Formula & Space group & System & Method & Remark & Result \\
\hline
tetragonal Pd$_{8}$Al (001) & I4/mmm & 5.8 Å film & DFT-PBEsol & - & average DOS within approximately ±0.2 eV of the Fermi level 1.269 states/eV per atom \\
Ta8Se3S & I4mm & - & r2SCAN+D3(BJ) & - & average DOS within approximately ±0.4 eV of the Fermi level 0.535 states/eV per atom; alloy formation enthalpy from the P4/nmm parent compounds Ta$_{2}$Se and Ta$_{2}$S 3.410 meV/atom \\
fergusonite LuNbO4 & C2/c & Au substituting for Nb, 1 in 4 & DFT-PBEsol & - & energy of substitution 11.28 eV \\
hexagonal MgLaPd (10-10) & P-62m & 13.2 Å film & r2SCAN+SOC & doubtful: it includes the strain energy of another functional's geometry & surface formation energy 1.04 J/m2 \\